First-principles data

Formula & Space group & Case & Functional & Remark & Isotropic ¹⁷⁷Hf hyperfine coupling a [MHz] & Axial ¹⁷⁷Hf hyperfine coupling b (A∥ = a + 2b) [MHz] \\
\hline
monoclinic hafnium dioxide & P21/c & complex of Nb on the Hf site and Ca on the Hf site, charge 0, spin 1/2, about C1 symmetry, nucleus: Hf with 7 O at 2.04 to 2.20 Å, 2.09 Å from the atom with the most spin & DD-PBE0 on HSE06 geometries & this charge is never the stable one; the isotropic part lacks core polarization & -21.3 & -0.77 \\